Calculated properties

At the r²SCAN-L level, Ta₂Al₃Sn (Fmmm) (remark: doubtful: the cell and its end members may not have kept one structure) shows a ΔH_mix relative to TaSn₂ (I4/mcm) and TaAl₂ (I4/mcm) of -9.659 meV/atom.
According to r²SCAN-L, Ta₂AlSn₃ (Fmm2) (remark: doubtful: the cell and its end members may not have kept one structure) has a ΔH_mix relative to TaSn₂ (I4/mcm) and TaAl₂ (I4/mcm) of 55.59 meV/atom.
According to WC, TaAlSn (Imma) (remark: doubtful: the cell and its end members may not have kept one structure) has a ΔH_mix relative to TaSn₂ (I4/mcm) and TaAl₂ (I4/mcm) of 58.92 meV/atom.